DFT results

We ran ωB97M-V/SMD//B3LYP-D4 with no outer waters on the ligand substitution [Ba(H2O)9]²⁺ + NO3⁻ ⇄ [Ba(NO3)(H2O)8]⁺ + H2O in aqueous medium (ligand, in any protonation state: nitrate) (remark: this method missed its lab check; the method's mean absolute error on like measurements is 8.1 log units) and found that its log10 of the binding constant at 25 °C is -0.3 and its standard Gibbs energy of reaction at 25 °C is 1.7 kJ/mol. When the aqueous equilibrium [Cu(H2O)4]⁺ + C2H8N2 ⇌ [Cu(C2H8N2)(H2O)]⁺ + 3 H2O (ligand, in any protonation state: ethylenediamine) is calculated with ωB97M-V/C-PCM//B3LYP-D4 with no outer waters (remark: the same calculation in ωB97M-V/SMD missed its lab check), the log10 of the binding constant at 25 °C is 12.9. When the aqueous equilibrium [Ga(H2O)6]³⁺ + C2H3N3 ⇌ [Ga(C2H3N3)(H2O)5]³⁺ + H2O (ligand, in any protonation state: 1,2,3-triazole) is calculated with PBE0-D3(BJ)/SMD//B3LYP-D4 with no outer waters (remark: the same calculation in ωB97M-V/SMD missed its lab check; the method's mean absolute error on like measurements is 8.8 log units), the log10 of the binding constant at 25 °C is 2.1. We ran LC-ωPBE-D3(BJ)/SMD//B3LYP-D4 with no outer waters on the solution-phase equilibrium C2H2O2S²⁻ + [Co(H2O)6]²⁺ ⇌ [Co(C2H2O2S)(H2O)4]⁰ + 2 H2O (solvent: water) (ligand, in any protonation state: thioglycolate) (remark: the same calculation in ωB97M-V/SMD missed its lab check; the method's mean absolute error on like measurements is 8.8 log units) and found that its log10 of the binding constant at 25 °C is 23.9. When the aqueous-phase ligand substitution step [Co(H2O)6]²⁺ + CH5N ⇄ [Co(CH5N)(H2O)5]²⁺ + H2O (ligand, in any protonation state: methylamine) is calculated with r2SCAN-D4/SMD//B3LYP-D4 with no outer waters (remark: the same calculation in ωB97M-V/SMD missed its lab check; the method's mean absolute error on like measurements is 8.8 log units), the log10 of the binding constant at 25 °C is 3.7. When the reaction of [In(H2O)6]³⁺ with CH4N2O in water to yield [In(CH4N2O)(H2O)5]³⁺ and H2O (ligand, in any protonation state: urea) is calculated with PBE0-D3(BJ)/SMD//B3LYP-D4 with no outer waters (remark: the same calculation in ωB97M-V/SMD missed its lab check; the method's mean absolute error on like measurements is 8.8 log units), the log10 of the binding constant at 25 °C is 2.2. When the reaction of [Ir(H2O)6]³⁺ with NH2OH in water to yield [Ir(NH2OH)(H2O)5]³⁺ and H2O (ligand, in any protonation state: hydroxylamine) is calculated with DLPNO-CCSD(T)/CBS//B3LYP-D4 plus ωB97M-V/SMD solvation with no outer waters (remark: the same calculation in ωB97M-V/SMD missed its lab check; the method's mean absolute error on like measurements is 9.5 log units), the log10 of the binding constant at 25 °C is 13.6. We ran ωB97M-V/SMD//B3LYP-D4 with no outer waters on [VF3(H2O)3] + F⁻ = [VF4(H2O)2]⁻ + H2O in water (remark: this method missed its lab check; the method's mean absolute error on like measurements is 8.1 log units) and found that its log10 of the binding constant at 25 °C is 13.6 and its standard Gibbs energy of reaction at 25 °C is -77.4 kJ/mol. When the inner-sphere complexation of [YCl(H2O)7]²⁺ with Cl⁻ in water to give [YCl2(H2O)6]⁺ and H2O is calculated with ωB97M-V/SMD//B3LYP-D4 with 12 explicit outer waters plus a DLPNO-CCSD(T) correction found without them (remark: the same calculation in ωB97M-V/SMD missed its lab check; the method's mean absolute error on like measurements is 2.3 log units; a species may have a lower form), the log10 of the binding constant at 25 °C is -2.5. We ran PBE0-D3(BJ)/SMD//B3LYP-D4 with no outer waters on the ligand substitution [Ga(CH3N5)(OH)(H2O)4]²⁺ + CH2N5⁻ ⇄ [Ga(CH3N5)2(OH)2(H2O)2]⁺ + H2O in aqueous medium (ligand, in any protonation state: 5-aminotetrazolate) (remark: the same calculation in ωB97M-V/SMD missed its lab check; the method's mean absolute error on like measurements is 8.8 log units) and found that its log10 of the binding constant at 25 °C is 10.2. When [AuI(H2O)] + I⁻ = [AuI2]⁻ + H2O in water is calculated with DLPNO-CCSD(T)/CBS//B3LYP-D4 plus ωB97M-V/SMD solvation with no outer waters (remark: the same calculation in ωB97M-V/SMD missed its lab check; the method's mean absolute error on like measurements is 9.5 log units), the log10 of the binding constant at 25 °C is 15.4. We ran LC-ωPBE-D3(BJ)/SMD//B3LYP-D4 with no outer waters on the aqueous complexation reaction [Ga(H2O)6]³⁺ + C3H6NO3⁻ = [Ga(C3H6NO3)(H2O)4]²⁺ + 2 H2O (ligand, in any protonation state: L-serinate) (remark: the same calculation in ωB97M-V/SMD missed its lab check; the method's mean absolute error on like measurements is 8.8 log units) and found that its log10 of the binding constant at 25 °C is 23.6.